| formula | theory | Hirshfeld charge on the Co in the first product [e] | C-Cl distance (new bond in the second product) [Å] | C-Cl Mayer bond order (new bond in the second product) | Hirshfeld charge on the C in the second product [e] |
|---|---|---|---|---|---|
| bimolecular gas-phase abstraction step CH$_{3}$ + CoCl$_{2}$ → CH$_{3}$Cl + CoCl | ωB97X-D3(BJ) | 0.31 | 1.77 | 0.97 | -0.08 |